DFT results

HSE06 run on Mg3Zn4CdS8 (No. 6) (remark: doubtful: it includes the strain energy of another functional's geometry) finished: mixing energy relative to Mg3Zn5S8 and Mg3Cd5S8 in the Pm structure = 5.030 meV per atom
PBE run on Mg3Zn2Cd3S8 (No. 6) (remark: doubtful: it includes the strain energy of another functional's geometry) finished: mixing energy relative to Mg3Zn5S8 and Mg3Cd5S8 in the Pm structure = 5.908 meV per atom